Calculated properties

At the r2SCAN level, HgBe₅S₃Se₃ (P3m1, no. 156) shows an average electron effective mass of 0.54 m_0.